Calculations on tungsten deposited on a-SiO$_2$ with DFT (r2SCAN) (remark: a learned potential made the glass) yield an eWF of 4.236 eV and a workfunction of the detached gate metal of 4.338 eV.
With r2SCAN+rVV10, we obtain for a cubic calcium (111)/hexagonal vanadium aluminum carbide (0001) stack an interfacial work of separation of 2.31 J m⁻², a shortest film–substrate distance of 2.88 angstrom and a CPD of -1.77 eV.
With r2SCAN with HSE06 band edges, we obtain for PdAs2 on 4H-SiC(000-1) (remark: this method failed its lab check) an n-SBH of 1.51 eV and a p-SBH of 1.62 eV.
Calculations on a perovskite calcium stannate (001)/cubic barium stannate (110) stack with r2SCAN+rVV10 with HSE06 band edges (remark: this method missed its lab check) yield a valence-band offset (CaSnO$_3$ minus BaSnO$_3$) of -0.03 eV and a conduction-band offset (CaSnO$_3$ minus BaSnO$_3$) of 1.60 eV.
With r2SCAN with HSE06 band edges, we obtain for the interface between hafnium and diamond (111) (remark: this method failed its lab check) an n-SBH of 3.98 eV and a p-SBH of 1.32 eV.
Calculations on crystalline Ni$_3$Ta deposited on a-ZrO$_2$ with DFT (r2SCAN) (remark: a learned potential made the glass) yield a workfunction of the detached gate metal of 4.414 eV and a work of adhesion W$_{ad}$ for rigid separation of 2.969 J m⁻².
Calculations on the interface between erbium monosilicide and cadmium selenide (000$\bar{1}$) with r2SCAN with HSE06 band edges (remark: this method failed a lab check: a barrier's change between two contacts on one III–V crystal; this method failed a lab check: a barrier's change between two nitrides or other such compounds on Si or Ge; 4f levels left out) yield an n-SBH of 0.06 eV and a p-SBH of 1.36 eV.
Calculations on rutile ruthenium dioxide (110)/orthorhombic Ba$_2$PdF$_6$ (100) with r2SCAN+rVV10 with HSE06 band edges (remark: this method failed a lab check: a barrier's change between two metals on one substrate) yield an n-SBH of 1.70 eV and a p-SBH of 2.32 eV.
With r2SCAN+rVV10, we obtain for a Heusler Co$_2$FeSi (110)/cubic strontium titanate (110) stack (remark: this method failed a lab check: work of separation) an interfacial work of separation of 1.36 J m⁻².
Calculations on a-Nd$_{0.6}$Ta$_{0.4}$O$_{1.16}$N$_{0.5}$ deposited on gallium nitride with r2SCAN with hybrid band edges (remark: a learned potential made the glass; 4f levels left out) yield a hole barrier height of -0.119 eV.
Calculations on a cubic gallium arsenide (110)/tetragonal copper indium diselenide (110) stack with r2SCAN+rVV10 yield a valence-band offset (GaAs minus CuInSe$_2$) of -0.13 eV.
With DFT (r2SCAN), we obtain for crystalline zirconium deposited on a-ZrO$_2$, with 2 O/nm² at the interface (remark: a learned potential made the glass) a workfunction of the detached gate metal of 3.737 eV and a work of adhesion W$_{ad}$ for rigid separation of 4.390 J m⁻².
With r2SCAN+rVV10, we obtain for a palladium (001) coating on titanium disilicide (111) (C49 type) (remark: this method failed its lab check) an interfacial work of separation of 4.23 J m⁻², an interfacial work of adhesion (bounded above by 2γ of the metal) of 4.20 J m⁻² and a Young–Dupré contact angle of 0 deg.
With r2SCAN with HSE06 band edges, we obtain for the interface between YIr$_2$ and N-terminated diamond (110) (remark: this method failed its lab check) an n-SBH of 2.94 eV and a p-SBH of 2.36 eV.
Calculations on a tetragonal Ca$_4$As$_2$O (103)/trigonal MgAl$_2$C$_2$ (0001) stack with r2SCAN+rVV10 yield an interfacial work of separation of 0.94 J m⁻², a shortest film–substrate distance of 2.46 angstrom and an interface dipole barrier of 0.38 eV.
With HSE06+SOC, we obtain for In0.75Ga0.25As0.1875P0.8125/In0.6875Ga0.3125As0.375P0.625 on InP(001) a conduction-band offset (In$_{0.6875}$Ga$_{0.3125}$As$_{0.375}$P$_{0.625}$ minus In$_{0.75}$Ga$_{0.25}$As$_{0.1875}$P$_{0.8125}$) of -0.083 eV, a valence-band offset (In$_{0.75}$Ga$_{0.25}$As$_{0.1875}$P$_{0.8125}$ minus In$_{0.6875}$Ga$_{0.3125}$As$_{0.375}$P$_{0.625}$) of -0.073 eV, a calculated band gap of In$_{0.75}$Ga$_{0.25}$As$_{0.1875}$P$_{0.8125}$ of 1.193 eV and a calculated band gap of In$_{0.6875}$Ga$_{0.3125}$As$_{0.375}$P$_{0.625}$ of 1.037 eV.
With HSE06+SOC, we obtain for AlSb/InP0.5Sb0.5 on InAs(001) a conduction-band offset (InP$_{0.5}$Sb$_{0.5}$ minus AlSb) of -0.852 eV, a valence-band offset (AlSb minus InP$_{0.5}$Sb$_{0.5}$) of -0.090 eV, a calculated band gap of AlSb of 1.419 eV and a calculated band gap of InP$_{0.5}$Sb$_{0.5}$ of 0.478 eV.
With DFT (r2SCAN), we obtain for the interface between zirconium digermanide and c-BN (001) an interface energy E$_{int}$ of 2.69 J m⁻².
Calculations on the interface between Ni$_2$In$_3$ and aluminum phosphide (110) with r2SCAN with HSE06 band edges (remark: this method failed its lab check) yield an n-SBH of 0.91 eV and a p-SBH of 1.35 eV.
Calculations on the interface between lanthanum disilicide and Ga$_2$AsSb (001) with DFT (r2SCAN) yield an interface energy E$_{int}$ of -0.28 J m⁻².
With r2SCAN+rVV10 with HSE06 band edges, we obtain for a hexagonal gallium nitride (10$\bar{1}$0)/zircon-type gadolinium vanadate (110) stack (remark: 4f levels left out) a valence-band offset (GaN minus GdVO$_4$) of 1.41 eV and a conduction-band offset (GaN minus GdVO$_4$) of 0.15 eV.
With r2SCAN+rVV10, we obtain for a calcium (001) coating on carbon (0001) (graphite type) (remark: this method failed its lab check) an interfacial work of separation of 0.83 J m⁻², an interfacial work of adhesion (bounded above by 2γ of the metal) of 0.83 J m⁻² and a Young–Dupré contact angle of 59 deg.
With DFT (r2SCAN), we obtain for Sn_Si substitutional impurity at the TiSi(111)∥Si(001) interface (incorporated dose: 1.12x10^14 at/cm2) (remark: an idealized interface; this method failed its lab check) an electron injection barrier at the contact of 0.37 eV and a Φ$_{Bp}$ of 0.41 eV.
With HSE06+SOC, we obtain for the Al$_x$Ga$_{1-x}$Sb (x = 0.875)/In$_x$Al$_{1-x}$Sb (x = 0.0625) heterojunction (substrate: GaSb(001)) a conduction-band offset (In$_{0.0625}$Al$_{0.9375}$Sb minus Al$_{0.875}$Ga$_{0.125}$Sb) of 0.002 eV, a valence-band offset (Al$_{0.875}$Ga$_{0.125}$Sb minus In$_{0.0625}$Al$_{0.9375}$Sb) of 0.006 eV, a calculated band gap of Al$_{0.875}$Ga$_{0.125}$Sb of 1.394 eV and a calculated band gap of In$_{0.0625}$Al$_{0.9375}$Sb of 1.402 eV.